Computed values

Calculations on oxygen vacancy (V_O) in amorphous InGaZnO4 quenched at 270 K/ps (mean over samples, Fermi level at the conduction band minimum, against ½O2) with hybrid DFT (HSE06) (remark: a learned potential made the glass; not checked against measurements) yield a formation energy at the most stable site in charge state +2 of 2.12 eV and a formation energy at the most stable site in charge state 0 of 2.36 eV.